Fe(C2H8N2)2(H2O)2³⁺ (aq), octahedral, doublet, ligand bound by 4 amine N; ligand, in any protonation state: ethylenediamine by ωB97M-V/SMD//B3LYP-D4 with no outer waters -> IAO charge on Fe 1.38 e, mean intrinsic atomic orbital charge per ethylenediamine ligand 0.62 e, average H2O ligand charge (IAO) 0.19 e, most positive IAO partial charge among the hydrogen atoms 0.452 e, electron spin population at the iron centre 1.09
W (110), bare, reaction [C2H3O2]* + HfCp(NMe2)3 → NMe2* + [C2H3O2]Hf(C5H5)(NMe2)2* (HfCp(NMe2)3 = (cyclopentadienyl)tris(dimethylamido)hafnium) at a full inhibitor layer of acetic acid (bound by AcOH → C2H3O2* + ½ H2; 7.4 per nm²), in-plane cell area 1.48 nm² by rev-vdW-DF2//r2SCAN+rVV10 (remark: not checked against measurements; from a constrained structure, not a true saddle) -> E_TS relative to the separated reactants 8.06 eV, activation barrier relative to the adsorbed state 8.57 eV
F atom transfer from adsorbed SiHF to the Si-terminated NiSi2(111) surface, leaving SiH* by harmonic transition-state theory on RPBE//rev-vdW-DF2 -> log10(k_1/s⁻¹), forward step, T = 200 °C 4.7, log10(k_1/s⁻¹), forward step, T = 300 °C 6.1, log10(k_1/s⁻¹), forward step, T = 400 °C 7.1, base-10 logarithm of the per-site reverse rate constant in s⁻¹ at 300 °C and unit coverages 3.8
amorphous SiO2 with 4.1 OH per nm², reaction O-H* + BCl3 → O-BCl2* + HCl, 1.45 nm² cell, gas at 10 Pa by transition-state theory on optB88-vdW//r2SCAN+rVV10 (remark: r2SCAN+rVV10 missed its lab check on sticking probabilities; one patch of a glass that a learned potential made; the slab has a lower form) -> Arrhenius activation energy referenced to the adsorbed state at 250 °C 0.25 eV, log10 of the rate constant from the adsorbed state in s⁻¹ at 250 °C 10.6, log10 of the reverse rate constant in s⁻¹ at 250 °C 8.0, decadic logarithm of the reaction probability per incident molecule at 250 °C -0.2
the gas-phase dissociative electron attachment e⁻ + Si(SiH3)F3 → Si(SiH3)F2 + F⁻ by ωB97M-V//ωB97X-D3(BJ) (remark: not checked against measurements) -> thermochemical reaction threshold ΔE(0 K) 3.49 eV
BHCl2 adsorbed on Rh(111) by rev-vdW-DF2 -> closest Cl(ads)–Rh(surf) contact 2.47 Å, closest B(ads)–Rh(surf) contact 2.12 Å, closest H(ads)–Rh(surf) contact 1.69 Å, internal Cl-B bond length of the adsorbate 1.89 Å, internal B-H bond length of the adsorbate 1.40 Å
formation of [Cu(C2H8N2)2]⁺ from [Cu(C2H8N2)(H2O)]⁺ and C2H8N2 in aqueous solution with release of H2O, ligand, in any protonation state: ethylenediamine by LC-ωPBE-D3(BJ)/SMD//B3LYP-D4 with no outer waters (remark: the same calculation in ωB97M-V/SMD missed its lab check; the method's mean absolute error on like measurements is 8.8 log units) -> log10 of the complex formation constant at 25 °C 9.0
gaseous AsMe2(iPr), name: isopropyldimethylarsine by CCSD(T)//ωB97X-D3(BJ) -> ionization energy without geometry relaxation 8.48 eV, adiabatic ionization potential 7.85 eV
one rhodium atom on an unsupported, defect-free monolayer of InSe, adsorbed state, relaxed by r2SCAN+rVV10 -> Bader effective charge of Rh, positive for electron loss -0.16 e, Hirshfeld moment on Rh 0.56 μB, total spin magnetic moment 1 μB, nearest-neighbour Rh–Se distance 2.30 Å, nearest-neighbour Rh–In distance 2.56 Å
a-Al2O3 on a-InGaZnO4, O atom (bonded to 4 Al at 1.85 to 1.98 Å; 4.0 Å from the defect's centre; 1.1 Å into the amorphous Al2O3 from the interface) at an O vacancy (charge +2; 5.1 Å into the amorphous Al2O3 from the interface) in a stack by r2SCAN ΔSCF on HSE06 geometries (remark: atoms' shifts narrowly missed their lab check; one small model of the interface; includes a wider rearrangement of the stack; the band offset between the layers probably has the wrong sign; not converged with the cell's size) -> core-level shift (CLS) of O 1s from its mean binding energy inside the pristine (defect-free) amorphous InGaZnO4 2.33 eV
amorphous form of InGaZnO4, O atom (neighbours Zn at 1.94 Å (which has 5 O), Ga at 1.95 Å (5 O), Ga at 2.02 Å (5 O), Zn at 2.08 Å (5 O)), melt-quench model no. 6, without defects, 1 eV smearing, energy calibration from the experimental ZnO peak position by r2SCAN with a full core hole (remark: not checked against measurements; a learned potential made the glass) -> oxygen K-edge photoabsorption cross section at peak 1 of 3 1.27 Mb, cross section at the 2nd of 3 maxima in the O K-edge NEXAFS 0.86 Mb, O K-edge absorption cross section at the 3rd of 3 peaks 0.88 Mb
carbon (Fd-3m), H interstitial, charge state -1, free-carrier scattering neglected by r2SCAN + T-matrix and Boltzmann transport (remark: this method missed its lab check on dopants that give free carriers) -> 300 K lattice thermal conductivity at a defect density of 1E17 cm-3 2340 W/(m·K), lattice thermal conductivity at 300 K for a defect concentration of 1 × 10¹⁸ cm⁻³ 2290 W/(m·K), lattice thermal conductivity at 300 K for a defect concentration of 1 × 10¹⁹ cm⁻³ 1950 W/(m·K), lattice thermal conductivity κ_L (300 K, 1e20 defects/cm³) 1080 W/(m·K), lattice part of the thermal conductivity at 300 K with 1 × 10²¹ defects per cm³ 422 W/(m·K)
hexagonal gallium nitride, antisite Ga on the N sublattice, total spin moment of 2 μB in the +2 charge state and 3 μB in the +1 charge state by DFT-r2SCAN -> mass-weighted structural difference ΔQ = (Σ m_i ΔR_i²)^½ between charge states +2 and +1 2.26 amu^½ Å, largest shift in atomic position between the relaxed +2 and +1 charge states 0.21 Å
wurtzite AlN:Sc with 33.3% cation substitution and Sc columns running along the c axis, stress: 0, cell: Al32Sc16N48, polarization switching: homogeneous, path: via layered hexagonal by r2SCAN+rVV10 -> P_s = ΔP/2 along the c axis 110.6 μC cm⁻², mean anion displacement relative to the cations 1.058 Å, effective charge per anion over the polarization reversal path -3.00 e
gas-phase dissociative electron attachment e⁻ + AlMeBr2 → AlBr2 + CH3⁻ by PBE0-D3(BJ)//ωB97X-D3(BJ) (remark: not checked against measurements) -> thermochemical reaction threshold ΔE(0 K) 3.43 eV
hydrogen-covered Al0.25Ga0.75N(000-1), reaction Mg(C5H5)2(g) + H* → MgC5H5* + C5H6(g) (exchange with a surface group; the molecule's C atom bonds to the surface group's H atom, and the rest of the molecule stays on the surface) at a surface N atom, θ(H) = 3/4, in-plane cell area 1.04 nm² by HSE06-D3(BJ)//r2SCAN+rVV10 (remark: not checked against measurements; one random arrangement of the alloy) -> energy of adsorption before reaction, with negative values for bound states -1.10 eV, reaction energy ΔE, separated reactants → separated products -0.26 eV, reaction energy excluding product desorption (separated reactants to adsorbed products) 0.08 eV